First-principles data

When Mg(fluoropyrazine)(triazine)ZrF6 at −1% strain is calculated with r²SCAN-D4 geometry with van der Waals radii, the free diameter at the neck is 3.04 Å. When Mg(pyrazine)(triazine)SiF6 at +1.5% strain is calculated with the DFT code (rVV10), the free diameter at the neck is 3.58 Å, the binding of CO2 is 51.6 kJ/mol and the binding of C2H2 is 59.0 kJ/mol.